First-principles data

With CCSD(T)//ωB97X-D3(BJ), we obtain for the splitting of a free TiCl₂I molecule into neutral TiClI and Cl fragments (remark: not checked against measurements) a bond dissociation energy at 0 K of 4.50 eV.